HSE06 ΔSCF on r²SCAN+rVV10 geometries gives an Al atom (in C2H6Al; bonded to 2 C, and to 2 O of the surface) of the adsorbed product of the step O-SiMe3* + Al2Me6 → O-Al2Me5* + SiMe4 (earlier: SiMe3(NMe2) binds at O-H and loses NMe2 as HNMe2) on hydroxylated α-Al2O3(0001) (15.3 bridging OH/nm²) (coverage = 0.73/nm2) (remark: its lab check passed, but had no case like this; the product may have lower forms) an aluminum 2p3/2 core-electron binding energy shift (ΔCEBE) from the same level in the substrate of -0.10 eV.